- monoclinic sodium zinc manganese oxide (Na2ZnMn2O6) [C2/m]: r²SCAN+U per-atom electron population of the occupied Zn(3d) states 9.9, mean energy of the filled zinc 3d states measured from the valence band edge -4.28 eV, per-atom electron population of the occupied Mn(3d) states 4.8, mean energy of the filled manganese 3d states measured from the valence band edge -3.91 eV, per-atom electron population of the occupied O(2p) states 5.1, mean energy of the filled oxygen 2p states measured from the valence band edge -2.76 eV